Simulation summary

transition-state theory on HSE06-D3(BJ)//r²SCAN+rVV10 (no better than guessing on published processes) gives the initial uptake of tricarbonyl(trimethylenemethane)ruthenium with no inhibitor on Ge(100)-(2×1), with one H on each dimer atom versus amorphous SiO2 with 4.1 OH per nm² (precursor at 10 Pa) (remark: r2SCAN+rVV10 missed its lab check on sticking probabilities; first steps on ideal surfaces, not a film's selectivity; one patch of a glass that a learned potential made; the limits are for a further step that takes 1 s or no time; the reference surface relaxed to a lower form; the slab has a lower form; this approach missed its lab check on selectivity) a lower limit of log₁₀[r_uptake(H-terminated Ge)/r_uptake(SiO2)] at 250 °C of -7.1, a lower limit of log₁₀[r_uptake(H-terminated Ge)/r_uptake(SiO2)] at 350 °C of -5.6, an upper bound of log₁₀ of the uptake rate on hydrogen-terminated germanium relative to SiO2 at 250 °C of -4.9 and an upper bound of log₁₀ of the uptake rate on hydrogen-terminated germanium relative to SiO2 at 350 °C of -1.6.